When the dissociation step *Rh(CH2CHCH2)3 → *Rh(CH2CHCH2)2 + *CH2CHCH2 on O/Rh(211) with 7.9 O atoms per nm² already on the surface (supercell area of 1.78 nm²) is calculated with harmonic transition-state theory on optB88-vdW//rev-vdW-DF2 (remark: the same calculation in rev-vdW-DF2 missed its lab check on clean surfaces' barriers; may be too fast, as any rise to the separated fragments isn't counted), the log10 of the forward rate coefficient in s⁻¹ at 200 °C is 11.0, the log10 of the forward rate coefficient in s⁻¹ at 300 °C is 11.4, the log10 of the forward rate coefficient in s⁻¹ at 400 °C is 11.8 and the log10 of the reactive uptake coefficient at 300 °C, excluding site blocking by the layer is 0.0.
When the decomposition of surface-bound N2O to surface-bound N2 and O on Mo(110) with 2.7 coadsorbed CH2CHCH2 per nm² (supercell area of 1.12 nm²) is calculated with harmonic transition-state theory on rev-vdW-DF2 (remark: this method missed its lab check on clean surfaces' barriers; an adsorbed state may be short-lived; it may split as it lands), the log10 of the forward rate coefficient in s⁻¹ at 200 °C is 12.8, the log10 of the forward rate coefficient in s⁻¹ at 300 °C is 12.8 and the log10 of the forward rate coefficient in s⁻¹ at 400 °C is 12.8.
We ran harmonic transition-state theory on r2SCAN+rVV10//rev-vdW-DF2 on the elementary step HCOOH(ad) → CHOH(ad) + O(ad) on acac-modified Ir(211) (ligand density 1.6 nm⁻²) (1.82 nm² cell, acac: acetylacetonate) (remark: the same calculation in rev-vdW-DF2 missed its lab check on clean surfaces' barriers; the layer rearranges into a lower form than its reference; the layer has a lower arrangement that the search missed; counts from the reactant's rearranged layer; the top may be too high, as its layer is in a higher form than the reactant's; the search may have missed a lower arrangement of the layer) and found that its log10 of the forward rate coefficient in s⁻¹ at 200 °C is 3.6, its log10 of the forward rate coefficient in s⁻¹ at 300 °C is 5.0 and its log10 of the forward rate coefficient in s⁻¹ at 400 °C is 6.0.